Calculations on interstitial H (4.2 Å into the monoclinic HfO2(010) from the electrode's outer plane; nearest its centre are H at 0.0 Å, Hf at 2.0 Å and Hf at 2.0 Å) in a stack of (010)-oriented monoclinic HfO₂ between two (001)-oriented TiN electrodes with PBEsol on r2SCAN geometries (remark: atoms' shifts narrowly missed their lab check; one small model of the interface; the stack has a lower, rebuilt form; includes a wider rearrangement of the stack; atoms move off their sites) yield an initial-state Hf 4f binding-energy shift caused by the defect (one atom 3.6 Å from the defect's centre, the lower in value of 2 sorts there) of -0.47 eV, an initial-state Hf 4f binding-energy shift caused by the defect (mean over 2 atoms 3.6 Å from the defect's centre, the higher in value of 2 sorts there) of 0.07 eV and an initial-state O 1s binding-energy shift caused by the defect (one atom 3.8 Å from the defect's centre) of -0.33 eV.

Calculations on outward Cl diffusion at Ru(0001) (chlorine at 1.7 atoms/nm², subsurface-to-surface, from the lowest-energy site 2.15–4.3 Å deep to the lowest-energy surface site) with RPBE on rescaled rev-vdW-DF2 geometries (remark: not checked against measurements; metastable, as a structure with a displaced host atom lies over 1 eV lower; the saddle leads to a state with a displaced host atom; not the effective barrier, as the route passes a lower minimum that would trap the atom) yield an energy of the saddle point relative to the starting site (without zero-point energy) of 0.10 eV.

With LAK on r2SCAN geometries, we obtain for an O atom (bonded to 3 Ga at 1.81 to 1.86 Å) in Ga₂O₃ with an amorphous structure (melt-quench model no. 7, without defects) (remark: such values missed their lab check; a learned potential made the glass) a quadrupole coupling C_Q of ¹⁷O of 4.98 MHz.

With ωB97X-D3(BJ), we obtain for the gas-phase silylation Rh(hfac)(CO)2 + SiH2Cl2 → Rh(SiHCl2)(CO)2 + Hhfac (Hhfac: hexafluoroacetylacetone (enol), hfac: hexafluoroacetylacetonate) (remark: an atom bridges the metal and another atom in the product) a H-O distance (new bond in the second product) of 0.99 Å and a H-O Mayer bond order (new bond in the second product) of 0.88.

With hybrid DFT (HSE06), we obtain for the complex formed by substitutional Cl on the O site and substitutional La on the Al site in α-aluminum oxide (R3̄c, No. 167) (charge 0, spin 1/2, about C1 symmetry, nucleus: La with 8 O at 2.16 to 2.81 Å and 1 Cl at 2.61 Å, part of the defect and with the most spin) (remark: this charge is never the stable one; the isotropic part lacks core polarization) an isotropic ¹³⁹La hyperfine coupling a of 68.2 MHz and an axial ¹³⁹La hyperfine coupling b (A∥ = a + 2b) of 21.1 MHz.

With DFT (r2SCAN), we obtain for Si_Ga at the Sb core of the 30° Shockley partial dislocation in cubic gallium antimonide (F4̄3m, No. 216) (Burgers vector 1/6⟨112⟩, line along ⟨110⟩, glide plane (111), core structure: glide set, with its core atoms paired along the line, one defect per 17.3 Å of line) (remark: not checked against measurements; includes the potential of a charged line, which depends on the cell) a transition level above the bulk valence band (+1/-1, at the core) of 0.27 eV.

Calculations on the band of the wag of SiH2 bonded to N and O (one mode per cell) at the reacting site before the step O-H* + O-SiH2(NHtBu)* → (O)2SiH2* + tBuNH2 (earlier: SiH2(NHtBu)2 binds at O-H and loses NHtBu as tBuNH2) on amorphous InGaZnO₄ with 6.9 OH/nm² (cell covering 1.2 square nanometres) with rev-vdW-DF2 (remark: not checked against measurements; one small patch, and a learned potential made the glass) yield an infrared intensity (per cell, field normal to the surface) of 1.5 km/mol.

Calculations on interstitial H in amorphous In-W oxide (In:W = 5:1) (165-atom sample no. 5) with HSE06 + transition-state theory with r2SCAN prefactors (remark: a learned potential made the glass; the activation energy is too high, to judge by measurements on In-Ga-Zn oxides) yield a log10 of the defect's diffusivity in cm²/s (at 100 °C, Fermi level at the conduction band minimum, with trapping at charge -1) of -15.4, a log10 of the defect's diffusivity in cm²/s (at 200 °C, Fermi level at the conduction band minimum, with trapping at charge -1) of -12.5, a log10 of the defect's diffusivity in cm²/s (at 300 °C, Fermi level at the conduction band minimum, with trapping at charge -1) of -10.6 and a log10 of the defect's diffusivity in cm²/s (at 400 °C, Fermi level at the conduction band minimum, with trapping at charge -1) of -9.3.

Calculations on Si self-diffusion along the Σ3 (112)[1-10] symmetric tilt grain boundary in diamond-cubic Si (net charge 0 e) with DD-PBE0 (remark: not checked against measurements; not relaxed in its magnetic state) yield an activation energy in the easiest direction minus the bulk's of -1.41 eV.

With rev-vdW-DF2, we obtain for outward diffusion of N at the stepped Ir(211) surface (the most weakly bound atom of an adsorbed layer of 5.5 N atoms/nm² (4 per cell), with the others left on the surface, from its most stable site up to 2.15 Å deep to that on the surface) (remark: not checked against measurements) an overall barrier (without zero-point energy) of 0.36 eV, a zero-point correction to the barrier of -0.04 eV and a rate prefactor (300 °C) of 9.4e+12 s⁻¹.

Calculations on the pre-reactive complex for gas-phase ligand exchange between TiH₃Br and AlH₃ to form TiH₄ and AlH₂Br (multiplicity = 1) with ωB97X-D3(BJ) yield an entropy at 298 K and 1 bar relative to the separated reactants of -144.4 J/(mol K), a Ti-Al distance (additional bond between the two reactants) of 2.46 Å, a Ti-Al Mayer bond order (additional bond between the two reactants) of 0.62, a Ti-H distance (additional bond between the two reactants) of 1.95 Å, a Ti-H Mayer bond order (additional bond between the two reactants) of 0.31 and a H-Al distance (additional bond between the two reactants) of 1.68 Å.

Calculations on the reaction AlH3* + CuCl* → AlH3Cl* + Cu* on θ-CuAl2(101) with non-spin-polarized r2SCAN+rVV10//rev-vdW-DF2 in VASP (remark: the same calculation in rev-vdW-DF2 missed its lab check; these minima needn't be the lowest) yield a forward barrier from the local minimum just before the transition state of 0.256 eV and a reverse barrier from the local minimum just after the transition state of 0.006 eV.

With harmonic transition-state theory on rev-vdW-DF2, we obtain for the reaction ScCp2Cl* → ScCpCl* + (Cp)* on Al/Sc-terminated Al3Sc(111) precovered with 10.3 Sc per nm² (2.03 nm² of surface per periodic cell) (remark: this method missed its lab check on clean surfaces' barriers; the program warned about an electronic state; an adsorbed state may be short-lived; it may split as it lands; DFT didn't follow the whole path; may be too fast, as any rise to the separated fragments isn't counted) a log10 of the forward rate constant in s⁻¹ (200 °C) of 9.8, a log10 of the forward rate constant in s⁻¹ (300 °C) of 10.4 and a log10 of the forward rate constant in s⁻¹ (400 °C) of 10.8.

Calculations on the band of the wag of NH2 bonded to Hf (one mode per cell) at the reacting site after the step O-HfBr3* + NH3 → O-HfBr2(NH2)* + HBr (earlier: HfBr4 binds at O-H and loses Br as HBr) on α-cristobalite SiO2(101) with 4.9 single silanols per nm² (1.6 nm² cell) with DFT (PBEsol) (remark: not checked against measurements; another conformer than in r2SCAN+rVV10; the product may have lower forms; less sure, as it couples to atoms that were held; rough, from few k-points) yield an infrared intensity (per cell, summed over both in-plane directions) of 170 km/mol.

With r2SCAN+rVV10 + spin-orbit coupling, we obtain for a single F adatom on 2% biaxially tensile-strained freestanding monolayer 2H-WSe₂ (remark: such values missed their lab check) a transition level above valence band (+1/0) of -0.14 eV, a transition level below conduction band (+1/0) of 1.31 eV, a transition level relative to the vacuum level (+1/0) of -5.31 eV, a transition level above valence band (0/-1) of 0.38 eV, a transition level below conduction band (0/-1) of 0.79 eV and a transition level relative to the vacuum level (0/-1) of -4.79 eV.

Calculations on an O atom (bonded to 2 In, 1 Ga and 1 Zn; to 3 In and 1 Zn without the defect; 3.40 Å from the defect) at an O vacancy holding two H (charge +2; as one H on metal and a hydroxyl; the missing O was bonded to 3 In and 1 Ga; nearest metals In at 2.1 Å, In at 2.2 Å, Ga at 2.4 Å, In at 2.4 Å and Ga at 3.7 Å) in In-Ga-Zn oxide (amorphous, 3:2:1 metal atomic ratio) with HSE06 on r2SCAN geometries (remark: such values missed their lab check; a learned potential made the glass) yield a quadrupole coupling C_Q of ¹⁷O of 1.75 MHz.

Calculations on the aqueous conversion of [Ce(C2H6O7P2)(H2O)7]²⁺ (tricapped trigonal prismatic, singlet, ligand bound by 2 phosphoryl O, protonated at alcohol O and phosphoryl O ×2) to [Ce(C2H6O7P2)(H2O)6]²⁺ (square antiprismatic, singlet, ligand bound by 2 phosphoryl O, protonated at alcohol O and phosphoryl O ×2) (balanced by liquid water; ligand, in any protonation state: 1-hydroxyethane-1,1-diphosphonate) with PBE0-D3(BJ)/SMD//B3LYP-D4 with no outer waters (remark: not checked against measurements) yield a standard Gibbs energy change at 25 °C of -18.6 kJ/mol.

With DLPNO-CCSD(T)/CBS//B3LYP-D4 plus ωB97M-V/SMD solvation, we obtain for the splitting of the silicon model compound SiH(SiH₃)₂-SiH₃ at the Si-Si bond by the F⁻ anion in water (4 additional explicit water molecules, 1 M etchant, associative mechanism) (remark: this method missed its lab check) a Gibbs energy of the product complex relative to the separated reactants (25 °C) of -6.8 kJ/mol.

Calculations on aqueous-phase [Hf(C₆H₅O₇)(H₂O)₅]+ (square antiprismatic, singlet, ligand bound by 1 alcohol O and 2 carboxyl O, protonated at carboxyl O; ligand, in any protonation state: citrate) with ωB97M-V/SMD//B3LYP-D4 with no outer waters yield a HOMO energy of -9.933 eV, a LUMO energy (may be a diffuse state) of 0.432 eV, a continuum solvation energy of -620.8 kJ/mol and a dipole moment (about the center of mass) of 31.95 D.

With DFT (r2SCAN), we obtain for an N dangling bond (backed by two Si and one Al) with O in place of the N near the interface of Si3N4 on the polar faces of Al0.25Ga0.75N (1.1 Å into the amorphous Si3N4 from interface 1, the metal face, (0001), of Al0.25Ga0.75N against Si3N4) (remark: one site in one model; shallow levels aren't counted) a stable charge across the gap of Al0.25Ga0.75N of 0.00 e.

Calculations on an O atom (bonded to 4 In; 2.86 Å from the defect) at interstitial H (charge -1; as H on metal; nearest metals In at 1.8 Å, In at 2.1 Å, In at 2.8 Å, In at 2.9 Å and In at 3.5 Å) in amorphous indium gallium oxide with an atomic In:Ga ratio of 3:1 with LAK on r2SCAN geometries (remark: such values missed their lab check; a learned potential made the glass; usually not the lowest form at this charge) yield a quadrupole coupling C_Q of ¹⁷O of 1.70 MHz.

Calculations on WCl₅ on Si₀.₅Ge₀.₅(100) where every dimer has OH on its Si atom and H on its Ge atom, these alternating sides along the row (undissociated, 0.82 molecules/nm²) with r2SCAN+rVV10 (remark: not checked against measurements; the gap nearly closes, so it's sensitive to the cell and method; one random arrangement of the alloy) yield an adsorption energy (negative if bound) of -1.35 eV.

With HISS, we obtain for an O vacancy near the interface of SiO2 on Si0.75Ge0.25(001) strained to Si (0.4 Å into the amorphous SiO2 from interface 1, at a site bonded to 2 Si) (remark: one site in one model; the same calculation in HSE06 missed its lab check) an effective correlation energy U (charge +1) of -2.66 eV.

With r2SCAN+rVV10, we obtain for individual Hf atom on a free-standing 1H-MoTe₂ membrane with a single-atom Mo vacancy (as adsorbed) (remark: the spin state depends on the k-mesh) a Hirshfeld moment of Hf of 0.00 μB and a net spin moment of 0.0 μB.